We ran PBEsol on Na replacing Sc in Sc4C3 in I-43d (on 1 of 16 sublattice sites) (remark: doubtful) and found that its ΔE_sub is 4.23 eV.
We ran r2SCAN-L on B replacing Zn (site 1 of 2) in BeZn3S4 in I-42m (on 1 of 15 sublattice sites) and found that its calculated widest gap in the density of states around E_F is 3.046 eV and its calculated occupied-unoccupied gap is 0.000 eV.
When the (11-20) surface of InGa3P3Sb in P3m1 (4.0 Å film) is calculated with r2SCAN, the calculated band gap E_g is 1.98 eV.
We ran PET-OMat-S (machine-learned potential) on Ru6CoRhAl8 in Cmmm and found that its atomic volume is 13.3 Å³/atom.
When Cd2MnSbO6 in C2/m is calculated with r2SCAN+rVV10 (remark: not the ground state), the maximum local spin moment is 3.452 μB.
When neutral antisite platinum on the gallium sublattice (PtGa) (site 2 of 3) in Sr2Rh3PtGa4 in P-4m2 (30-atom cell, chemical potentials of the pure elements) is calculated with HSE06 (remark: doubtful: it includes the strain energy of another functional's geometry), the energy of formation is 0.84 eV.
When aluminum incorporated on the cadmium sublattice (AlCd) (next to 4 Se) in Cd3Se2Te in P31m (sublattice concentration 1/18) is calculated with MACE-MPA-0+D3(BJ) (machine-learned potential), the ΔE_sub is 0.06 eV.
When the NiPtBi2(10-10) surface in P-3m1 (11.1 Å thin film) is calculated with HSE06, the workfunction is 4.20 eV.
When the GaAl4AsSb4(11-20) surface in R3m (8.6 Å thin film) is calculated with r2SCAN, the surface energy γ is 0.60 J m-2.
We ran r2SCAN+D3(BJ) on Lu replacing Sb in Sb2Se2Te in R-3m (on 1 of 14 sublattice sites) (remark: doubtful) and found that its c-axis length is 29.59 Å.
When TlCdSbCl6 in P312 is calculated with r2SCAN, the harmonic mean of the directional hole effective masses is 1.744 mₑ.
We ran SOGGA on Ga6P5As in P31m and found that its electron effective mass m* is 0.17 mₑ.